Simulation summary

| crystal | space group | functional | result |
|---|---|---|---|
| Ga8In | I4/mmm, no. 139 | r2SCAN | shortest Ga–Ga bond length 2.75 Å; shortest In–Ga bond length 2.95 Å |
| Co2RuY6 | Immm, no. 71 | r2SCAN | shortest Co–Co bond length 2.12 Å; shortest Y–Co bond length 2.73 Å; shortest Y–Ru bond length 2.81 Å |
| Cl4HIn | C2/c, no. 15 | r²SCAN+rVV10 | shortest H–Cl bond length 1.56 Å; shortest In–Cl bond length 2.51 Å |
| RhSr3Zn3 | C2/m, no. 12 | r2SCAN | shortest Rh–Zn bond length 2.53 Å; shortest Zn–Zn bond length 2.65 Å; shortest Sr–Zn bond length 3.14 Å |
| MgRh3Y2 | P-3m1, no. 164 | r2SCAN | shortest Y–Rh bond length 2.76 Å; shortest Mg–Rh bond length 2.77 Å |
| Br2Cl2K2Mg | I4/mmm, no. 139 | r²SCAN+rVV10 | shortest Mg–Cl bond length 2.46 Å; shortest Mg–Br bond length 2.68 Å; shortest K–Br bond length 3.24 Å |
| NaMgP | P4/nmm | r2SCAN | shortest Mg–P bond length 2.59 Å; shortest Na–P bond length 2.89 Å |
| LaScMg2 | Fm-3m | r2SCAN | shortest La–Mg bond length 3.28 Å; shortest Sc–Mg bond length 3.28 Å |